DFT results

monoclinic hafnia, pair made of a Lu-for-Hf substitution and an O vacancy defect, at the O site with 3 Hf neighbors (average distance 2.08 Å), spin moment 0 μB in the +1 charge state and 1 μB in the 0 charge state, with the 0 charge state in a metastable structure
functional: HSE06 + one-dimensional multiphonon theory
remark: from an extrapolated curve; near or past the s-wave limit, so it only shows fast capture; such values missed their lab check badly, and real capture can be far faster
electron-capture cross section of the +1 charge state at 300 K, direct multiphonon process: 2.1e-14 cm²
electron-capture cross section of the +1 charge state at 150 K, direct multiphonon process: 2.9e-14 cm²
electron-capture cross section of the +1 charge state at 450 K, direct multiphonon process: 1.7e-14 cm²
nonradiative electron capture coefficient at 300 K, direct multiphonon emission, for a center initially in charge state +1: 1.9e-07 cm³/s
E_σ for electron capture near 300 K, initial charge state q = +1: -0.01 eV

4H-silicon carbide, pair made of a Ga-for-Si substitution and a vanadium-for-Si substitution, at the h site of Si and the k site of Si, spin moment 0 μB in charge state 0 and 1 μB in charge state -1
functional: HSE06 + one-dimensional multiphonon theory
remark: other routes probably dominate; such values missed their lab check badly, and real capture can be far faster
electron-capture cross section of the 0 charge state at 300 K, direct multiphonon process: 1.3e-21 cm²
electron-capture cross section of the 0 charge state at 150 K, direct multiphonon process: 1.3e-21 cm²
electron-capture cross section of the 0 charge state at 450 K, direct multiphonon process: 2.3e-21 cm²
nonradiative electron capture coefficient at 300 K, direct multiphonon emission, for a center initially in charge state 0: 2.7e-14 cm³/s
E_σ for electron capture near 300 K, initial charge state q = 0: 0.02 eV
direct nonradiative multiphonon hole capture cross section at T = 300 K, initial charge state -1: 9.6e-20 cm²

wurtzite GaN [P63mc], Ge on Ga's site next to a vacancy of Ga, net spin 2 μB at charge 0 and 1 μB at charge -1
functional: r²SCAN + one-dimensional multiphonon theory with HSE06 coupling
remark: other routes probably dominate; such values missed their lab check badly, and real capture can be far faster
direct nonradiative multiphonon hole capture cross section at T = 300 K, initial charge state -1: 1.6e-16 cm²

beta-gallium(III) oxide [C2/m], Nb-for-Ga substitution, 6-fold O-coordinated Ga site, mean distance 2.00 Å, total magnetic moment 0 μB for q = +2 and 1 μB for q = +1
functional: DD-r²SCAN + one-dimensional multiphonon theory with HSE06 coupling
remark: other routes probably dominate; such values missed their lab check badly, and real capture can be far faster
electron-capture cross section of the +2 charge state at 300 K, direct multiphonon process: 4.6e-16 cm²

bixbyite In2O3 [Ia-3], Mn on In's site, on the In site with 6 O neighbours at a mean 2.19 Å, net spin 3 μB at charge +1 and 4 μB at charge 0, in a metastable form at charge +1
functional: DD-r²SCAN + one-dimensional multiphonon theory with HSE06 coupling
remark: the host also self-traps holes; such values missed their lab check badly, and real capture can be far faster
direct nonradiative multiphonon hole capture cross section at T = 300 K, initial charge state 0: 5.9e-17 cm²

monoclinic zirconium dioxide, Ag-for-Zr substitution, spin-polarized, total moment 1 μB at charge state -2 and 0 μB at charge state -3
functional: r²SCAN + one-dimensional multiphonon theory with HSE06 coupling
remark: such values missed their lab check badly, and real capture can be far faster
electron-capture cross section of the -2 charge state at 300 K, direct multiphonon process: 1.6e-21 cm²

IGZO [P2/m], pair made of a Li-for-Zn substitution and a N-for-O substitution, cation-ordered structure, O site coordinated by 2 Ga + 2 Zn (mean distance 2.03 Å), total magnetic moment 1 μB for q = -1 and 0 μB for q = -2
functional: HISS + one-dimensional multiphonon theory with HSE06 coupling
remark: the pair isn't bound at some charges; other routes probably dominate; depends on where the coupling is taken; such values missed their lab check badly, and real capture can be far faster
direct nonradiative multiphonon hole capture cross section at T = 300 K, initial charge state -2: 2.2e-22 cm²